DD-PBE0 on HSE06 geometries run on cubic In₂O₃, oxygen-site nitrogen paired with oxygen-site nitrogen, charge +2, spin 1, about C2 symmetry, nucleus: In with 4 O at 2.10 to 2.14 Å and 2 N at 2.25 Å, 2.25 Å from the atom with the most spin finished: quadrupole coupling eQVzz/h of ¹¹⁵In = 203 MHz, net spin on the atom (in its Voronoi cell) = 0.018 electrons